compound & space group & case & functional & remark & result \\
\hline
SiCH3/θ-CuAl2(001) (Al-terminated) & - & - & rev-vdW-DF2 & - & net atoms-in-molecules (AIM) charge of the adsorbate -1.36 e; adsorption-induced work function change at a coverage of one adsorbate per 1.46 nm² -0.06 eV; harmonic ν$_{max}$ of the adsorbate 3025 cm^-1 \\
Ge(NH$_{2}$)$_{3}$ + NH$_{2}$ dissociation channel of the isolated Ge(NH$_{2}$)$_{4}$ molecule & - & - & ωB97M-V//ωB97X-D3(BJ) & not checked against measurements & BDE(0 K) 3.76 eV \\
Mg-substituted polar orthorhombic Hf$_{0.5}$Zr$_{0.5}$O$_{2}$ with Mg on 3.12% of cation sites and 1.56% of the O sites vacant to compensate it & - & (001) film, -3% biaxial strain, one Zr$_{16}$Hf$_{15}$MgO$_{63}$ SQS & HSE06 on r2SCAN+rVV10 geometries & not checked against measurements & theoretical E$_{g}$ (counting any defect levels) 5.32 eV \\
amorphous oxide of In and Ga in the atomic ratio 1:5 & - & Ga atom (with a share of the trapped electrons; neighbours O at 1.85, 1.98, 2.03 and 2.05 Å; nearest metal Ga at 2.55 Å; 2.21 Å from the defect) at an O vacancy holding one H (charge -1; as H on metal; the missing O was bonded to 3 Ga; nearest metals Ga at 2.1 Å, Ga at 2.2 Å, Ga at 2.3 Å, Ga at 3.1 Å and Ga at 3.7 Å) & r2SCAN ΔSCF & not checked against measurements; a learned potential made the glass; metals trap two of the electrons, and in HSE06 such forms are almost never as stable as charge +1; includes a lasting rearrangement of the glass; without the cell's charged background, about 0.2 eV higher per unit of positive charge & ΔE$_{B}$(Ga 2p) with respect to the pristine-film Ga average -0.42 eV \\
bare CoSi2(111), ending in a Si-Co-Si trilayer & - & surface Si atom (bonded to 3 Co and 3 Si, and to Br of the adsorbate; level with the adsorbate-free surface's top heavy atom; one of 2 alike) beside reacted Br2 (split into 2 × Br (on Co and Si)), coverage 0.91 per nm² & PBEsol ΔSCF on r2SCAN+rVV10 geometries & its lab check passed, but had no case like this; other products may be lower & Si 2p3/2 core-level binding energy (CLBE, Fermi-level reference, aligned to one measured peak) 99.54 eV; XPS chemical shift of Si 2p3/2 from the substrate component -0.04 eV \\
gas-phase reaction Mn(CO)5 → Mn(CO)4 + CO & - & - & PBE0-D3(BJ) & - & d(Mn-C) to the leaving ligand in the reactant 1.841 angstrom; summed Wiberg-Mayer bond order to the departing ligand 0.79; relaxed stretching force constant of the bond being broken 255 N/m; Bader charge of the leaving ligand in the reactant -0.18 e; vertical bond dissociation energy, electronic energy only 205 kJ/mol \\
gaseous Y(vinyl)Cl2 & - & name: dichloro(vinyl)yttrium & ωB97X-D3(BJ) & - & Hirshfeld charge on Y 0.81 e; sum of Hirshfeld atomic charges over the vinyl group -0.18 e; Hirshfeld charge per Cl atom -0.32 e \\
clean (-111) face of HfO$_{2}$ in the monoclinic phase & - & surface Hf atom (bonded to 6 O, and to N of the adsorbate; 1.1 Å below the adsorbate-free surface's top heavy atom) beside intact adsorbed aniline, at a coverage of 0.76/nm² & r2SCAN on r2SCAN+rVV10 geometries & - & ground-state Bader charge of Hf 2.64 e; final-state Bader charge of Hf, including the core-hole charge 2.75 e \\
gaseous AuMe & - & name: methylgold & ωB97X-D3(BJ) & - & Hirshfeld charge on Au 0.12 e; methyl ligand Hirshfeld charge q(Me) -0.12 e \\
AsCl$_{2}$⁻ + NCO dissociation channel of gas-phase AsCl$_{2}$(NCO)⁻ & - & - & ωB97M-V//ωB97X-D3(BJ) & not checked against measurements; a ground state's spin is unsure & reaction energy for dissociation at 0 K 3.32 eV \\
wet-etch step in which aqueous HF$_{2}$⁻ breaks the Si-O bond of the SiO$_{2}$ cluster model Si(OSiH$_{3}$)$_{2}$(OH)-OH & - & 3 added explicit waters, c(etchant) = 1 mol/L, along the associative path & ωB97M-V/C-PCM//B3LYP-D4 & this method missed its lab check; in ωB97M-V/SMD it lies below a neighboring minimum, so is no barrier from that side & ΔG(TS3, Si–O cleavage) vs. separated reactants at 25 °C 31.3 kJ/mol \\
decomposition of surface-bound SiBr$_{2}$CH$_{3}$ to surface-bound SiBrCH$_{3}$ and bromine adatom on W(110) & - & - & RPBE//rev-vdW-DF2 & not checked against measurements & ΔE$_{rxn}$ (species adsorbed separately) 1.99 eV \\
LuRuB$_{4}$ & Pbam, #55 & DFT-r2SCAN optimised structure, c$_{0}$ < a$_{0}$ < b$_{0}$ & HSE06 + Boltzmann transport with a constant mean free path & the same calculation in r2SCAN missed its lab check & apparent carrier density 1/(e·abs(⟨R$_{H}$⟩)) at 295 K 0.870 ×10²² cm⁻³; μ$_{H}$/λ at 295 K (mean free path λ in nm) 1.95 cm²/(V s) \\
V_Ga decorated with H near the a-SiO$_{2}$/a-InGaZnO$_{4}$ interface & - & d$_{int}$ = 2.6 Å (in a-InGaZnO$_{4}$, from interface #1) & HSE06 & one site in one model; the defect moves or rebonds away from this site; includes a wider rearrangement of the stack; an unsure charge correction; not checked against measurements & binding energy E$_{b}$ referenced to an isolated H atom, positive for a bound state, with the defect charge unchanged at +3 5.45 eV; binding energy of H relative to a free H atom (positive if bound), Fermi level at the VBM of amorphous InGaZnO$_{4}$ 5.45 eV \\
4H-SiC & P63mc & interstitial B, 4H polytype, charge 0, spin 1/2, about Cs symmetry, nucleus: C with 4 Si at 1.86 to 1.89 Å, 2.81 Å from the atom with the most spin, mean of 2 alike & HSE06 & this charge is never the stable one & carbon-13 contact hyperfine coupling 18.1 MHz; anisotropic ¹³C HFC A$_{aniso}$ (A∥ = A$_{iso}$ + 2A_aniso) 1.70 MHz; N↑ − N↓ in the atom's Voronoi cell 0.018 electrons; s-projected spin magnetization within the atom's PAW sphere 0.003 electrons; net p-electron spin within the atom's projector augmented-wave sphere 0.007 electrons \\
the gas-phase ligand exchange Al(CH3CH(CH3)O)(CH3)2 + AlH3 → AlH(CH3)2 + AlH2(CH3CH(CH3)O) & - & - & PBE0-D3(BJ)//ωB97X-D3(BJ) & not checked against measurements & enthalpy change of the reaction at 298 K 2.8 kJ/mol \\
AlF$_{2}$ + Br⁻ channel of DEA to gaseous AlF$_{2}$Br & - & - & PBE0-D3(BJ)//ωB97X-D3(BJ) & not checked against measurements & 0 K thermochemical limit for the reaction 0.91 eV \\
H_i near the pseudomorphic Si$_{0.5}$Ge$_{0.5}$/Si(001) interface & - & 0.0 Å into the Si from interface 1, bonded to 1 Ge + 1 Si at charge +1, bonded to 1 Si at charge -1 & HSE06 & one site in one model; this method missed its lab check & ε(+1/-1) − E$_{VBM}$, Si$_{0.5}$Ge$_{0.5}$ 0.22 eV; thermodynamic transition level (+1/-1), energy below the conduction band edge of Si$_{0.5}$Ge$_{0.5}$ 0.52 eV; thermodynamic transition level ε(+1/-1) relative to the Si valence band maximum 0.73 eV; E$_{C}$ − E$_{t}$ (+1/-1, Si) 0.40 eV \\
α-cristobalite SiO$_{2}$(101) slab bearing 4.9 single silanols (≡Si-OH) per square nanometer of surface & - & gain peak (mostly the O-H stretch of weakly hydrogen-bonded OH bonded to Si; the lower in wavenumber of 2 such) in the infrared difference spectrum (after less before, reacting groups only, field normal to the surface, 20 cm-1 line width) of the step O-H* + Si(nPr)Cl3 → O-Si(nPr)Cl2* + HCl, cell area 1.6 nm² & r2SCAN+rVV10 & such values missed their lab check in r2SCAN+rVV10; the product may have lower forms & harmonic vibrational wavenumber ν̃ 3733 cm^-1 \\
gaseous Ni(acac)2 & - & acac: acetylacetonato & ωB97M(2)//PBE0-D3(BJ) & a ground state's spin is unsure & E$_{T}$ − E$_{S}$ 45.3 kJ/mol \\
Al$_{2}$O$_{3}$(0001) (α phase, clean surface) & - & surface Al atom (bonded to 3 O and H; 0.3 Å above the adsorbate-free surface's top heavy atom) beside intact adsorbed SiHMe3, at a coverage of 0.73/nm² & PBEsol ΔSCF on r2SCAN+rVV10 geometries & its lab check passed, but had no case like this; its calibration, in a metal, may not carry over; at best metastable, as a reacted form is lower & Al 2p3/2 binding energy (referenced to the vacuum level of the adsorbate-free surface, calibrated to one measured line) 78.42 eV \\
the reaction Ti(N(CH3)2)4* → Ti(N(CH3)2)3* + N(CH3)2* on Si-terminated TiSi(210) (axes b < c < a) & - & - & harmonic transition-state theory on RPBE//rev-vdW-DF2 & the barrier may be too low, as DFT didn't follow the whole path; the reactant is unbound in this method, so this means little & log₁₀ of the forward rate constant k$_{f}$ (s⁻¹) at 200 °C 12.5; log₁₀ of the forward rate constant k$_{f}$ (s⁻¹) at 300 °C 12.4; log₁₀ of the forward rate constant k$_{f}$ (s⁻¹) at 400 °C 12.3 \\
bare Au(111) surface & - & ordered monolayer of the phosphonic acid C4H11O3P (R-PO(OH)2 → RPO3H* + ½ H2, R = butyl), molecules packed at 3.43 per nm², 1 to a cell & rev-vdW-DF2 & this kind of calculation missed its lab check; such tilts were far too large; without the herringbone reconstruction & tilt angle of the tails relative to the surface normal 65 deg \\
low-density amorphous structure of InGaZnO$_{4}$ at 5.24 grams per cubic centimetre & - & 24 Zn atoms, undefected host, quenched structure no. 7 & r2SCAN & such values missed their lab check; a learned potential made the glass & average absolute nuclear quadrupole coupling constant C_Q of ⁶⁷Zn across all sites 23.2 MHz; average absolute ⁶⁷Zn NQCC (C_Q) across the 23 sites bonded to 4 O atoms 23.8 MHz \\
the gas-phase dissociation SiMe3(iPr) → SiMe2(iPr) + CH3 & - & - & PBE0-D3(BJ)//ωB97X-D3(BJ) & not checked against measurements & BDE(0 K) 3.79 eV \\
gas-phase dissociation Rh(C5Me5)(CO) → Rh(C5Me5) + CO & - & - & PBE0-D3(BJ)//ωB97X-D3(BJ) & not checked against measurements; a ground state's spin is unsure & BDE(0 K) 2.20 eV \\
HfN & Fm-3m & dissolved Pt, rich limits set by the pure elements or spontaneous vacancies, ignoring other compounds & RPBE on r2SCAN geometries & not checked against measurements & activation energy for interstitial diffusion at equilibrium under Hf-rich conditions, referenced to the most stable site 7.63 eV; activation energy for interstitial diffusion at equilibrium under N-rich conditions, referenced to the most stable site 7.14 eV \\
surface reaction Al(CH$_{3}$O)(CH$_{3}$)_ads → Al(CH$_{3}$O)_ads + CH$_{3}$_ads on Al$_{3}$Ta(110), Al termination & - & - & harmonic transition-state theory on rev-vdW-DF2 & this method missed its lab check on barriers & log₁₀ of the forward rate constant k$_{f}$ (s⁻¹) at 200 °C 1.5; log₁₀ of the forward rate constant k$_{f}$ (s⁻¹) at 300 °C 3.4; log₁₀ of the forward rate constant k$_{f}$ (s⁻¹) at 400 °C 4.6; log10(k$_{rev}$/s⁻¹) at 300 °C, per site at unit coverages 11.2 \\
clean Ir(111) surface & - & Cl atom (bonded to 3 Ir of the surface; one of 2 alike) of the adsorbed product of the step MoO2Cl* → MoO2* + Cl* (earlier: MoO2Cl2 dissociates at its bond to Cl), at a coverage of 0.98/nm² & r2SCAN on r2SCAN+rVV10 geometries & the product may have lower forms & ground-state Bader charge of Cl -0.34 e; final-state Bader charge of Cl, including the core-hole charge 0.02 e; gain in QTAIM electron population of the adsorbate due to the core hole (exaggerates the charge transfer) 0.68 \\
clean (110) surface of NiAl & - & I atom (bonded to Ti, and to Al of the surface; one of 2 alike) of intact adsorbed TiI4, at a coverage of 1.08/nm² & PBEsol ΔSCF on r2SCAN+rVV10 geometries & not checked against measurements; at best metastable, as a reacted form is lower & core-level I 3d5/2 binding-energy shift (relative to I bonded to Ti in gaseous titanium tetraiodide, after adding the adsorbate-free surface's work function) -1.89 eV \\
SiCH3 on the Si-terminated (021) facet of TiSi2 in the C49 structure (axis convention a < c < b) & - & - & rev-vdW-DF2 & - & net atoms-in-molecules (AIM) charge of the adsorbate -0.08 e; adsorption-induced work function change at a coverage of one adsorbate per 1.36 nm² -0.37 eV; harmonic ν$_{max}$ of the adsorbate 3027 cm^-1 \\
m-ZrO$_{2}$ & - & O-Si pair ($\mathrm{O_{i}}$–$\mathrm{Si_{Zr}}$), lowest-energy configuration for each charge state & DD-r2SCAN & not checked against measurements & lowest diagonal component of the elastic dipole tensor in its principal axes, for charge state -2 and a Fermi level at the valence band edge (positive if it swells the crystal) -15.0 eV; intermediate principal value of the force dipole tensor (elastic dipole, positive for dilation of the crystal) in the -2 charge state, E$_{F}$ at the valence band top -4.5 eV; maximum principal elastic dipole, charge -2, E$_{F}$ − E$_{VBM}$ = 0 (positive for expansion) 10.0 eV \\